Compound, System, Method, Remark, Result
ZnO, "N_O–V_Zn pair, M_tot = 0 μ_B at q = +3, M_tot = 1 μ_B at q = +2, metastable state at q = +2", HSE06, it has rearranged away from the named sites; the same atoms are lower as another defect; one charge is never the lowest (negative U); such values missed their lab check, "relaxation energy in charge state +3, from the equilibrium geometry of charge state +2 1.38 eV; Huang–Rhys factor on the q = +3 potential energy surface, starting from the q = +2 structure 49; effective harmonic phonon energy of the q = +3 potential energy curve in the +3/+2 configuration coordinate diagram 25 meV; effective harmonic phonon energy of the q = +2 potential energy curve in the +3/+2 configuration coordinate diagram 30 meV"
isolated Ni adatom on Nb(110), -, r2SCAN+rVV10, this method missed its lab check on barriers, activation energy for adatom hopping along the easiest direction 0.396 eV
InP, "Sbᵢ, ground-state configuration along the migration path", HSE06, a rival form or path lies close; the same calculation in r2SCAN missed its lab check, isotropic elastic dipole in charge state +3 with the Fermi level at the VBM (positive for lattice expansion) 17.5 eV
(001)-oriented monoclinic HfO₂ after surface hydroxylation (7.6 × 10¹⁴ OH/cm² in bridging sites), "surface Hf atom (bonded to 6 O, and to Cl of the adsorbate; 1.1 Å below the adsorbate-free surface's top heavy atom) beside intact adsorbed MoO2Cl2, adsorbate coverage of 0.95 per nm²", HSE06 ΔSCF on r2SCAN+rVV10 geometries, "its lab check passed, but had no case like this; its calibration, in a metal, may not carry over; less sure for a transition metal in a compound", "Hf 4f7/2 core ionization energy (relative to the vacuum level of the surface with no adsorbate, calibrated using one experimental peak) 21.33 eV"
Co(tmeda)Cl2 adsorbed on Si-terminated CoSi2(111) precovered with 5.4 CH3 per nm², "1.49 nm² cell, tmeda: tetramethylethylenediamine", rev-vdW-DF2, the surface itself rearranges, closest Co(ads)–Si(surf) contact 2.26 Å; shortest bond from adsorbate Co to surface Co 2.55 Å; closest Cl(ads)–Si(surf) contact 2.20 Å; length of the longest C-N bond within the adsorbed species 1.50 Å; r(C–C) within the adsorbate 1.53 Å; Co-N bond length of the adsorbed species 2.11 Å
amorphous In-Ga-Zn oxide (In:Ga:Zn = 2:1:2), "O atom (bonded to 4 Zn; 3.72 Å from the defect) at an O vacancy (charge +2; the missing O was bonded to 1 In and 3 Zn; nearest metals Zn at 1.9 Å, Zn at 2.4 Å, Zn at 2.4 Å, In at 2.6 Å and Zn at 3.1 Å)", r2SCAN, such values missed their lab check; a learned potential made the glass, NQCC C_Q for ¹⁷O -1.84 MHz; quadrupolar asymmetry 0.49
clean Mo(110), "N atom (bonded to 2 C and Hf) of intact adsorbed Hf(NEtMe)4, adsorbate coverage of 0.65 per nm²", PBEsol ΔSCF on r2SCAN+rVV10 geometries, "its lab check passed, but had no case like this; the hole is probably overscreened in this small cell; a charge-transfer final state, so the main line may lie higher", "N 1s BE (vs. EF, one-point calibration to experiment) 398.30 eV"
CH₃CH₂I* → C₂H₅* + I* on Ir(111) precovered with 7.8 Cl/nm², simulation cell of 1.03 nm² in the surface plane, harmonic transition-state theory on rev-vdW-DF2, "this method missed its lab check on clean surfaces' barriers; the barrier may be too high, as the path starts above the reactants' lowest state; the layer rearranges into a higher form than its reference, and a lower one may exist; the search may have missed a lower arrangement of the layer; a lower path, on which other bonds change too, may exist", "log10 k_fwd (s⁻¹) at 200 °C -3.9; log10 k_fwd (s⁻¹) at 300 °C -1.0; log10 k_fwd (s⁻¹) at 400 °C 1.1; log10 of the reactive sticking probability at 300 °C, assuming no blocking by the layer -14.2"